| crystal | system | theory | remark | result |
|---|---|---|---|---|
| methylated amorphous SiO2 (a model of SiOCH), with 2.8 Si-CH3 and 1.4 OH per nm², carrying the product of O-H* + Ru(dmpd)2 → O-Ru(dmpd)* + Hdmpd | reaction Ru(dmpd)* + H2 → RuH(dmpd)* + H* (with that H on an atom that held the fragment), 1.45 nm² cell, gas at 10 Pa | transition-state theory on ωB97M-V//r²SCAN+rVV10 | not checked against measurements; one patch of a glass that a learned potential made; the precursor's own reaction is doubtful; the slab may have a lower form | log10 of the rate constant of the reaction from the adsorbed state in s⁻¹ (250 °C) 3.0 |
| wurtzite CoO(0001) with 5.7 bridging OH per nm² (a model of cobalt's native oxide) | reaction RuCpEt(CO)2 → C9H9O2Ru* + H* (by C-H scission; RuCpEt(CO)2 = dicarbonyl(cyclopentadienyl)(ethyl)ruthenium), 1.40 nm² cell, gas at 10 Pa | transition-state theory on rev-vdW-DF2//r²SCAN+rVV10 | this method missed its lab check on sticking probabilities; a lower path may exist; this method nearly closes the oxide's gap; with estimated vibrations | log10 of the rate constant of the reaction from the adsorbed state in s⁻¹ (250 °C) 1.4 |
| amorphous HfO2 surface with 6.7 F atoms per nm² | reaction MoCl5 → MoCl4* + Cl* at a full inhibitor layer of butanethiol (bound by BuSH + F* → C4H9S* + HF; 4.2 per nm²), less one molecule per cell,, 1.19 nm² cell, gas at 10 Pa | transition-state theory on rev-vdW-DF2//r²SCAN+rVV10 | not checked against measurements; one patch of a glass that a learned potential made; the slab has a lower form; with estimated vibrations | log10 of the rate constant of the reaction from the adsorbed state in s⁻¹ (400 °C) 3.7 |
| OH-terminated amorphous Al2O3 (7.2 OH nm⁻²) | reaction O-H* + SiHCl3 → O-SiHCl2* + HCl, 1.11 nm² cell, gas at 10 Pa | transition-state theory on r²SCAN+rVV10 | this method missed its lab check on sticking probabilities; a lower path may exist; an adduct forms first, over the path's highest saddle; includes a surface proton's move; one patch of a glass that a learned potential made; other bonds change too; the slab has a lower form | log10 of the rate constant of the reaction from the adsorbed state in s⁻¹ (250 °C) 11.9 |
| Ru(0001), with a quarter layer of O in hcp hollows (2×2) | reaction Hf(MeCp)2Me(OMe) → Hf(MeCp)2Me* + OMe* (Hf(MeCp)2Me(OMe) = methoxo(methyl)bis(methylcyclopentadienyl)hafnium), 1.01 nm² cell, gas at 10 Pa | transition-state theory on rev-vdW-DF2//r²SCAN+rVV10 | this method missed its lab check on sticking probabilities; a lower path may exist; crowded by its periodic images; with estimated vibrations | log10 of the rate constant of the reaction from the adsorbed state in s⁻¹ (250 °C) 7.4 |
| β-Si3N4(0001) with 6.0 OH and 6.0 NH per nm², carrying the product of O-H* + Mo(NtBu)2(NMe2)2 → O-Mo(NtBu)2(NMe2)* + HNMe2 | reaction Mo(NtBu)2(NMe2)* + H2 → MoH(NtBu)(NHtBu)(NMe2)*, 1.50 nm² cell, gas at 10 Pa | transition-state theory on HSE06-D3(BJ)//r²SCAN+rVV10 | not checked against measurements; a lower path may exist; the precursor's own reaction is doubtful; the slab has a lower form; with estimated vibrations | log10 of the rate constant of the reaction from the adsorbed state in s⁻¹ (250 °C) -4.7 |
| Cu2O(100) with 5.6 bridging OH per nm² (a model of copper's native oxide), carrying the product of Ru(cymene)(chd) → C16H21Ru* + H* (by C-H scission, and then H2O leaves to the gas, taking the surface's OH with it) | reaction Ru(cymene)(C6H7)* + H2 → RuH(C6H7)(cymene·H)*, 1.43 nm² cell, gas at 10 Pa | transition-state theory on HSE06-D3(BJ)//r²SCAN+rVV10 | not checked against measurements; a lower path may exist; the precursor's own reaction is doubtful; with estimated vibrations | log10 of the rate constant of the reaction from the adsorbed state in s⁻¹ (250 °C) -4.2 |
| hydroxylated wz-ZnO(0001) slab with a bridging OH surface density of 5.6 nm⁻² | reaction O-[C3H9Si]* + MoO2Cl2 → O-MoOCl2(O[C3H9Si])* at a full inhibitor layer of (dimethylamino)trimethylsilane (bound by SiMe3(NMe2) + H* → SiC3H9* + C2H7N; 2.8 per nm²), less one molecule per cell,, 1.44 nm² cell, gas at 10 Pa | transition-state theory on rev-vdW-DF2//r²SCAN+rVV10 | not checked against measurements; an unconfirmed saddle; other bonds change too; the polar slab has an unscreened field; with estimated vibrations | log10 of the rate constant of the reaction from the adsorbed state in s⁻¹ (400 °C) -3.4 |
| clean W(110) surface | reaction [C6H5N]H* + Y(MeCp)3 → [C6H5N]Y(MeCp)2* + MeCpH (Y(MeCp)3 = tris(methylcyclopentadienyl)yttrium) at a full inhibitor layer of aniline (bound by aniline → C6H6N* + ½ H2; 2.7 per nm²), 1.48 nm² cell, gas at 10 Pa | transition-state theory on optB88-vdW//r²SCAN+rVV10 | not checked against measurements; with estimated vibrations | log10 of the rate constant of the reaction from the adsorbed state in s⁻¹ (250 °C) -4.2 |
| hydroxylated monoclinic ZrO2(-111), with 4.5 bridging OH per nm², carrying the product of O-H* + Mo(NtBu)2(NMe2)2 → O-Mo(NtBu)2(NMe2)* + HNMe2 | reaction Mo(NtBu)2(NMe2)* + H2 → MoH(NtBu)(NHtBu)(NMe2)*, 1.33 nm² cell, gas at 10 Pa | transition-state theory on ωB97M-V//r²SCAN+rVV10 | not checked against measurements; with estimated vibrations | log10 of the rate constant of the reaction from the adsorbed state in s⁻¹ (250 °C) -7.7 |
| bare Cu(100) | reaction MoCl5 → MoCl4* + Cl* at a full inhibitor layer of butanethiol (bound by BuSH → C4H9S* + ½ H2; 5.9 per nm²), 1.01 nm² cell, gas at 10 Pa | transition-state theory on rev-vdW-DF2//r²SCAN+rVV10 | not checked against measurements; an unconfirmed saddle; each molecule is taken to wait as the bound ion; the adsorbed precursor is ionized, so this holds only at about one per cell; with estimated vibrations | log10 of the rate constant of the reaction from the adsorbed state in s⁻¹ (400 °C) -4.1 |
| OH-terminated a-MoO3 (4.1 OH/nm²) as a model for molybdenum native oxide | reaction O-[C6H11]* + Hf(NMe2)4 → O-Hf(NMe2)3* + [C6H11]NMe2 (Hf(NMe2)4 = tetrakis(dimethylamido)hafnium) at a full inhibitor layer of 3-hexyne (bound by hexyne + H* → C6H11*; 2.7 per nm²), less one molecule per cell,, 1.46 nm² cell, gas at 10 Pa | transition-state theory on rev-vdW-DF2//r²SCAN+rVV10 | not checked against measurements; from a constrained structure, not a true saddle; its electronic state is in doubt; one patch of a glass that a learned potential made; with estimated vibrations | log10 of the rate constant of the reaction from the adsorbed state in s⁻¹ (250 °C) -2.3 |
| clean Pt(111) surface | reaction Ru(tmm)(CO)3 → Ru(tmm)(CO)2* + CO* (Ru(tmm)(CO)3 = tricarbonyl(trimethylenemethane)ruthenium) at a full inhibitor layer of butylphosphonic acid (bound by BuPO3H2 → PC4H10O3* + ½ H2; 4.8 per nm²), 1.67 nm² cell, gas at 10 Pa | transition-state theory on rev-vdW-DF2//r²SCAN+rVV10 | not checked against measurements; from a constrained structure, not a true saddle; the inhibitors move aside, over an unknown barrier; with estimated vibrations | log10 of the rate constant of the reaction from the adsorbed state in s⁻¹ (250 °C) -21.2 |
| a-WO3 with 4.1 OH/nm² (W native oxide model) | reaction O-H* + MoO2Cl2 → O-MoO2Cl* + HCl at a full inhibitor layer of 3-hexyne (bound by hexyne + H* → C6H11*; 2.7 per nm²), less one molecule per cell,, 1.46 nm² cell, gas at 10 Pa | transition-state theory on HSE06-D3(BJ)//r²SCAN+rVV10 | not checked against measurements; one patch of a glass that a learned potential made; the top may be a constrained point on the way into the layer; with estimated vibrations | log10 of the rate constant of the reaction from the adsorbed state in s⁻¹ (400 °C) 7.8; log10 of the reverse rate constant in s⁻¹ (400 °C) 10.7; log10 of the reaction probability per collision (400 °C) -4.1 |
| TiN(100) (clean surface) | reaction RuCpEt(CO)2 → Ru(C5H5)Et(CO)* + CO* (RuCpEt(CO)2 = dicarbonyl(cyclopentadienyl)(ethyl)ruthenium) at a full inhibitor layer of acetic acid (bound by AcOH → C2H3O2* + ½ H2; 5.6 per nm²), less one molecule per cell,, 1.78 nm² cell, gas at 10 Pa | transition-state theory on optB88-vdW//r²SCAN+rVV10 | not checked against measurements; with estimated vibrations | log10 of the rate constant of the reaction from the adsorbed state in s⁻¹ (250 °C) -4.9 |
| Cl-covered Si0.5Ge0.5(100)-(2×1) in which both atoms of every dimer carry one Cl each | reaction SiH3Cl → SiH3* + Cl* (opening one of the surface's Si-Ge bonds), 1.22 nm² cell, gas at 10 Pa | transition-state theory on HSE06-D3(BJ)//r²SCAN+rVV10 | r2SCAN+rVV10 missed its lab check on sticking probabilities; a lower path may exist; one random arrangement of the alloy; with estimated vibrations | log10 of the rate constant of the reaction from the adsorbed state in s⁻¹ (250 °C) -11.8 |
| a-TiO2 (4.1 OH nm⁻²) bearing O-Mo(CO)3(cht·H)* from O-H* + Mo(cht)(CO)3 → O-Mo(CO)3(cht·H)* | reaction Mo(CO)3(cht·H)* + H2 → MoH(CO)3* + cht·H2, 1.46 nm² cell, gas at 10 Pa | transition-state theory on optB88-vdW//r²SCAN+rVV10 | not checked against measurements; one patch of a glass that a learned potential made; with estimated vibrations | log10 of the rate constant of the reaction from the adsorbed state in s⁻¹ (250 °C) 1.2 |
| Si(100)-(2×1) with H-Si-Si-H surface dimers (one H per dimer atom) | reaction Si-H* + SnCl4 → Si-SnCl3* + HCl, 1.18 nm² cell, gas at 10 Pa | transition-state theory on ωB97M-V//r²SCAN+rVV10 | r2SCAN+rVV10 missed its lab check on sticking probabilities; an approximate top, which may be no true saddle | log10 of the rate constant of the reaction from the adsorbed state in s⁻¹ (250 °C) -0.7 |
| AlN(0001), with NH2 on three in four of the top Al atoms and NH3 on the rest, carrying the product of Ru(chd)(CO)3 → Ru(chd)(CO)2* + CO | reaction Ru(chd)(CO)2* + H2 → RuH(CO)2(chd·H)*, 1.00 nm² cell, gas at 10 Pa | transition-state theory on HSE06-D3(BJ)//r²SCAN+rVV10 | not checked against measurements; the polar slab has an unscreened field; the surface rearranged as it relaxed | log10 of the rate constant of the reaction from the adsorbed state in s⁻¹ (250 °C) 8.8 |
| disordered RuO2 layer on Ru(0001), with 3.8 OH per nm² (a model of ruthenium's native oxide) | reaction O-H* + Ru(chd)(CO)3 → O-Ru(CO)3(chd·H)* (Ru(chd)(CO)3 = tricarbonyl(1,3-cyclohexadiene)ruthenium), 1.57 nm² cell, gas at 10 Pa | transition-state theory on rev-vdW-DF2//r²SCAN+rVV10 | this method missed its lab check on sticking probabilities; a lower, reacted state exists; its electronic state is in doubt; one patch of a glass that a learned potential made; other bonds change too; with estimated vibrations | log10 of the rate constant of the reaction from the adsorbed state in s⁻¹ (250 °C) 0.5 |